Simulation summary

When gaseous AsS (name: arsenic monosulfide) is calculated with binary-encounter-Bethe (BEB) theory on Hartree-Fock orbitals with an ωB97M-V threshold (remark: not checked against measurements), the peak total electron-impact ionization cross section is 7.68 Å² and the electron energy at the peak of the ionization cross section is 56 eV.
We ran binary-encounter-Bethe (BEB) theory on Hartree-Fock orbitals with an ωB97M-V threshold on gaseous ZnCp (name: (cyclopentadienyl)zinc) (remark: not checked against measurements) and found that its peak total electron-impact ionization cross section is 13.7 Å² and its electron energy at the peak of the ionization cross section is 73 eV.
When gaseous GeHF (name: fluorogermylene) is calculated with binary-encounter-Bethe (BEB) theory on Hartree-Fock orbitals with an ωB97M-V threshold, the peak total electron-impact ionization cross section is 4.61 Å².
When gaseous Y(OH) (name: hydroxoyttrium) is calculated with binary-encounter-Bethe (BEB) theory on Hartree-Fock orbitals with an ωB97M-V threshold (remark: not checked against measurements; Hartree-Fock's electronic state may differ from DFT's), the peak total electron-impact ionization cross section is 7.88 Å² and the electron energy at the peak of the ionization cross section is 48 eV.
When gaseous GeH(OH) (name: hydrido(hydroxo)germanium) is calculated with binary-encounter-Bethe (BEB) theory on Hartree-Fock orbitals with an ωB97M-V threshold (remark: not checked against measurements), the peak total electron-impact ionization cross section is 5.68 Å² and the electron energy at the peak of the ionization cross section is 68 eV.
When gaseous LaMe2(OH) (name: hydroxodimethyllanthanum) is calculated with binary-encounter-Bethe (BEB) theory on Hartree-Fock orbitals with an ωB97M-V threshold (remark: not checked against measurements; Hartree-Fock's electronic state may differ from DFT's), the peak total electron-impact ionization cross section is 14.4 Å² and the electron energy at the peak of the ionization cross section is 70 eV.
We ran binary-encounter-Bethe (BEB) theory on Hartree-Fock orbitals with an ωB97M-V threshold on gaseous CuCl(NH2) (name: amidochlorocopper) (remark: not checked against measurements; its ionization threshold is unsure; Hartree-Fock's electronic state may differ from DFT's) and found that its peak total electron-impact ionization cross section is 8.58 Å² and its electron energy at the peak of the ionization cross section is 88 eV.
When gaseous SCl3 (name: sulfur trichloride) is calculated with binary-encounter-Bethe (BEB) theory on Hartree-Fock orbitals with an ωB97M-V threshold, the peak total electron-impact ionization cross section is 12.3 Å².
When gaseous LaCl3(NHMe2) (name: trichloro(dimethylamine)lanthanum) is calculated with binary-encounter-Bethe (BEB) theory on Hartree-Fock orbitals with an ωB97M-V threshold (remark: not checked against measurements; Hartree-Fock's electronic state may differ from DFT's), the peak total electron-impact ionization cross section is 22.0 Å² and the electron energy at the peak of the ionization cross section is 72 eV.
When gaseous EtPO3H2 (name: ethylphosphonic acid) is calculated with binary-encounter-Bethe (BEB) theory on Hartree-Fock orbitals with an ωB97M-V threshold (remark: not checked against measurements), the peak total electron-impact ionization cross section is 12.2 Å² and the electron energy at the peak of the ionization cross section is 88 eV.
When gaseous SiF3(NiPr2) (name: (diisopropylamino)trifluorosilane) is calculated with binary-encounter-Bethe (BEB) theory on Hartree-Fock orbitals with an ωB97M-V threshold (remark: not checked against measurements), the peak total electron-impact ionization cross section is 21.4 Å² and the electron energy at the peak of the ionization cross section is 87 eV.
We ran binary-encounter-Bethe (BEB) theory on Hartree-Fock orbitals with an ωB97M-V threshold on gaseous HfCp(OH) (name: (cyclopentadienyl)(hydroxo)hafnium) (remark: not checked against measurements; Hartree-Fock's electronic state may differ from DFT's; spin-contaminated) and found that its peak total electron-impact ionization cross section is 18.0 Å² and its electron energy at the peak of the ionization cross section is 69 eV.
When gaseous W(C6H6)2 (name: bis(benzene)tungsten) is calculated with binary-encounter-Bethe (BEB) theory on Hartree-Fock orbitals with an ωB97M-V threshold (remark: not checked against measurements; Hartree-Fock's electronic state may differ from DFT's), the peak total electron-impact ionization cross section is 38.1 Å² and the electron energy at the peak of the ionization cross section is 64 eV.
We ran binary-encounter-Bethe (BEB) theory on Hartree-Fock orbitals with an ωB97M-V threshold on gaseous ReBr5 (name: rhenium pentabromide) (remark: not checked against measurements; its ionization threshold is unsure; Hartree-Fock's electronic state may differ from DFT's) and found that its peak total electron-impact ionization cross section is 23.6 Å² and its electron energy at the peak of the ionization cross section is 64 eV.
When gaseous IF4 (name: iodine tetrafluoride) is calculated with binary-encounter-Bethe (BEB) theory on Hartree-Fock orbitals with an ωB97M-V threshold (remark: not checked against measurements), the peak total electron-impact ionization cross section is 7.17 Å² and the electron energy at the peak of the ionization cross section is 114 eV.
We ran binary-encounter-Bethe (BEB) theory on Hartree-Fock orbitals with an ωB97M-V threshold on gaseous SnOBr (name: bromooxotin) (remark: not checked against measurements) and found that its peak total electron-impact ionization cross section is 8.93 Å² and its electron energy at the peak of the ionization cross section is 64 eV.
When gaseous HfCp2(OH) (name: bis(cyclopentadienyl)(hydroxo)hafnium) is calculated with binary-encounter-Bethe (BEB) theory on Hartree-Fock orbitals with an ωB97M-V threshold (remark: not checked against measurements; Hartree-Fock's electronic state may differ from DFT's), the peak total electron-impact ionization cross section is 28.1 Å² and the electron energy at the peak of the ionization cross section is 73 eV.
When gaseous SiHF2 (name: difluorosilyl radical) is calculated with binary-encounter-Bethe (BEB) theory on Hartree-Fock orbitals with an ωB97M-V threshold, the peak total electron-impact ionization cross section is 4.78 Å².
We ran binary-encounter-Bethe (BEB) theory on Hartree-Fock orbitals with an ωB97M-V threshold on gaseous SiF(OMe)3 (name: fluorotrimethoxysilane) (remark: not checked against measurements) and found that its peak total electron-impact ionization cross section is 15.5 Å² and its electron energy at the peak of the ionization cross section is 91 eV.
We ran binary-encounter-Bethe (BEB) theory on Hartree-Fock orbitals with an ωB97M-V threshold on gaseous IrBr(CO) (name: bromo(carbonyl)iridium) (remark: not checked against measurements; Hartree-Fock's electronic state may differ from DFT's) and found that its peak total electron-impact ionization cross section is 12.0 Å² and its electron energy at the peak of the ionization cross section is 74 eV.
We ran binary-encounter-Bethe (BEB) theory on Hartree-Fock orbitals with an ωB97M-V threshold on gaseous CrCl2 (name: chromium dichloride) (remark: not checked against measurements; Hartree-Fock's electronic state may differ from DFT's) and found that its peak total electron-impact ionization cross section is 9.50 Å² and its electron energy at the peak of the ionization cross section is 72 eV.
We ran binary-encounter-Bethe (BEB) theory on Hartree-Fock orbitals with an ωB97M-V threshold on gaseous SeI4 (name: selenium tetraiodide) (remark: not checked against measurements) and found that its peak total electron-impact ionization cross section is 24.9 Å² and its electron energy at the peak of the ionization cross section is 54 eV.
When gaseous AuMe(CO) (name: carbonyl(methyl)gold) is calculated with binary-encounter-Bethe (BEB) theory on Hartree-Fock orbitals with an ωB97M-V threshold (remark: not checked against measurements; Hartree-Fock's electronic state may differ from DFT's), the peak total electron-impact ionization cross section is 11.1 Å² and the electron energy at the peak of the ionization cross section is 82 eV.
When gaseous ZrCp(OH) (name: (cyclopentadienyl)(hydroxo)zirconium) is calculated with binary-encounter-Bethe (BEB) theory on Hartree-Fock orbitals with an ωB97M-V threshold (remark: not checked against measurements; Hartree-Fock's electronic state may differ from DFT's), the peak total electron-impact ionization cross section is 18.0 Å² and the electron energy at the peak of the ionization cross section is 71 eV.
When gaseous TeO2Cl2 (name: dichlorodioxotellurium) is calculated with binary-encounter-Bethe (BEB) theory on Hartree-Fock orbitals with an ωB97M-V threshold (remark: not checked against measurements), the peak total electron-impact ionization cross section is 11.8 Å² and the electron energy at the peak of the ionization cross section is 82 eV.
We ran binary-encounter-Bethe (BEB) theory on Hartree-Fock orbitals with an ωB97M-V threshold on gaseous PCl2(NCO) (name: dichloro(isocyanato)phosphine) (remark: not checked against measurements) and found that its peak total electron-impact ionization cross section is 12.5 Å² and its electron energy at the peak of the ionization cross section is 79 eV.
When gaseous Si(OH)(OtBu)3 (name: tris(tert-butoxy)(hydroxy)silane) is calculated with binary-encounter-Bethe (BEB) theory on Hartree-Fock orbitals with an ωB97M-V threshold (remark: not checked against measurements), the peak total electron-impact ionization cross section is 38.8 Å² and the electron energy at the peak of the ionization cross section is 82 eV.
When gaseous W(NtBu)(NMe2) (name: (tert-butylimido)(dimethylamido)tungsten) is calculated with binary-encounter-Bethe (BEB) theory on Hartree-Fock orbitals with an ωB97M-V threshold (remark: not checked against measurements; its ionization threshold is unsure; Hartree-Fock's electronic state may differ from DFT's; a ground state's spin is unsure), the peak total electron-impact ionization cross section is 25.4 Å² and the electron energy at the peak of the ionization cross section is 74 eV.
We ran binary-encounter-Bethe (BEB) theory on Hartree-Fock orbitals with an ωB97M-V threshold on gaseous NHF (name: fluorohydridonitrogen) (remark: not checked against measurements) and found that its peak total electron-impact ionization cross section is 2.99 Å² and its electron energy at the peak of the ionization cross section is 108 eV.
We ran binary-encounter-Bethe (BEB) theory on Hartree-Fock orbitals with an ωB97M-V threshold on gaseous V(NH2)2 (name: diamidovanadium) (remark: not checked against measurements; Hartree-Fock's electronic state may differ from DFT's) and found that its peak total electron-impact ionization cross section is 9.33 Å² and its electron energy at the peak of the ionization cross section is 78 eV.
We ran binary-encounter-Bethe (BEB) theory on Hartree-Fock orbitals with an ωB97M-V threshold on gaseous WCl4Br (name: bromotetrachlorotungsten) (remark: not checked against measurements; its ionization threshold is unsure; Hartree-Fock's electronic state may differ from DFT's) and found that its peak total electron-impact ionization cross section is 19.3 Å² and its electron energy at the peak of the ionization cross section is 72 eV.
When gaseous GaMe2(dmae) (name: (2-dimethylaminoethoxo)dimethylgallium) is calculated with binary-encounter-Bethe (BEB) theory on Hartree-Fock orbitals with an ωB97M-V threshold (remark: not checked against measurements), the peak total electron-impact ionization cross section is 22.3 Å² and the electron energy at the peak of the ionization cross section is 80 eV.